First-principles data

Within r2SCAN, RuCo (Pm-3m) (remark: doubtful: it includes the strain energy of another functional's geometry) is found to have a total energy with respect to the Pm structure of 20.56 meV atom⁻¹. Within AM05, 3C-GeC (remark: doubtful: it includes the strain energy of another functional's geometry) is found to have a total energy with respect to the Pm structure of -347.9 meV atom⁻¹.